Calculated properties

gas-phase oxidative addition of CH3OH to PtCl2(CO) to form PtH(CH3O)Cl2(CO) by PBE0-D3(BJ)//ωB97X-D3(BJ) (remark: the same calculation in ωB97M-V missed its lab check on transition metals' reaction enthalpies) -> enthalpy change of the reaction at 298 K 51.5 kJ mol⁻¹
3C polytype of SiC (F-43m) in which aluminum substitutes for 0.926% of the carbon atoms (4.5×10²⁰ dopants per cm³), periodic charge-neutral doping, pristine r2SCAN lattice constants, SOC not included by DFT-r2SCAN (remark: not checked against measurements) -> calculated VBM-referenced mean energy of the in-gap impurity band (IB) for majority spin 0.93 eV, calculated lower edge of the spin-up (majority) impurity band in the bandgap relative to E<sub>V</sub> 0.87 eV, calculated upper edge of the majority-spin impurity band in the gap, measured from the valence band maximum 0.99 eV, electron occupancy of the in-gap impurity band in the majority-spin channel 100 %, fraction of the majority-spin in-gap impurity band localized on Al 19 %, in-gap IB weight on the NN atoms of Al (majority spin, ↑) 29 %
cleavage of the GaF–Br bond in gas-phase GaFBr by B2GP-PLYP-D3(BJ)//ωB97X-D3(BJ) (remark: not checked against measurements) -> ΔE<sub>diss</sub>(0 K) 1.35 eV
H-covered Si(001)-2×1 with unrebonded SB steps, reaction Cl(g) + H* → HCl(g) (abstraction by a radical) at a surface Si atom at a step's edge, in-plane supercell area 4.73 nm² by r2SCAN+rVV10 (remark: other bonds change too) -> R(Cl-H) in the transition-state geometry, new bond 1.99 Å, d(Si–H) at the TS (bond cleaved) 1.55 Å, lower bound on the TS imaginary frequency 361 cm⁻¹
gaseous TiCl(OH)3, name: chlorotrihydroxotitanium by ωB97M-V//ωB97X-D3(BJ) -> Cl 3p character of the orbital vacated on vertical ionization 81 %, O 2p character of the orbital vacated on vertical ionization 17 %, RMS radius of the vertically ionized orbital 1.6 Å
gas-phase reaction AlBr3(OMe2) → AlBr3 + Me2O by PBE0-D3(BJ) -> Al-O bond length to the leaving ligand in the reactant 1.920 Å, total Wiberg-Mayer bond order to the dissociating ligand 0.36, relaxed force constant of the dissociating bond 134 N/m, QTAIM charge of the leaving ligand in the reactant -0.01 e, non-ZPE-corrected dissociation energy to fragments in their unrelaxed geometries 172 kJ mol⁻¹
a Si dangling bond (backed by two Si and one O) near the interface of HfO2/SiO2 on Si(001) (model 2), 0.5 Å into the Si from interface 4, the lower (001) face of Si against SiO2, total charge 0, reaction: Si• + H2 → Si-H + H by RPBE (remark: one path at one site in one model; the released atom ends up bonded, not free; the same calculation in HSE06 missed its lab check) -> E<sub>a</sub> (forward) 0.96 eV, back-reaction barrier, E<sub>b</sub>,rev 0.91 eV, energy of the final state relative to the initial state 0.05 eV
clean TiN(100) surface, reaction RuO4 → RuO3* + O* at a full inhibitor layer of ethanol (bound by EtOH → C2H5O* + ½ H2; 6.7 per nm²), in-plane cell area 1.78 nm², pressure of the gas 10 Pa by transition-state theory on r2SCAN+rVV10 (remark: not checked against measurements; a higher saddle may lie on the way; a surface atom is drawn up, over an unknown barrier; from a constrained structure, not a true saddle; its electronic state is in doubt; the adsorbed precursor is ionized, so this holds only at about one per cell; with estimated vibrations) -> log10(net TOF / s⁻¹) at 150 °C, without competing reactions 4.3, log10(net TOF / s⁻¹) at 250 °C, without competing reactions 4.3, log10(net TOF / s⁻¹) at 350 °C, without competing reactions 4.2